First-principles data

[HSE06] AlxMo1−xN (x = 0.875) (space group P63mc), random solid solution: theoretical VBM–CBM gap = 1.50 eV
[HSE06] CuAl(Te1−xSx)2 (x = 0.25) (space group I-42d), random solid solution: theoretical VBM–CBM gap = 2.03 eV